Computed values

[r2SCAN+U+rVV10] NiOCl in Pmmn, no. 59: net magnetic moment μ = 0.3 μ_B/atom
[r2SCAN+U] Rb3PuF6 in P2_1/c, no. 14: net magnetic moment μ = 0.5 μ_B/atom